Simulation summary

Crystal & Symmetry & Theory & Remark & Result \\
\hline
BaGaGe & P-6m2 & r2SCAN+rVV10 & - & net magnetic moment μ 0.00 μB/atom \\
Sm2MnN3 & Immm & GGA-PBE & 4f moments left out & max. atomic moment 2.14 μB; volume magnetization μ_0M 0.00 T; spin polarization ratio at the Fermi energy (absolute value) 0.0 %; energy gain of the FM state over the most stable alternative spin configuration -71 meV per magnetic atom \\
KCrF5 & Immm & r2SCAN+U & - & net magnetic moment μ 0.00 μB/atom \\
GdInCl6 & R-3 & r²SCAN & - & heat of formation -1.95 eV atom⁻¹ \\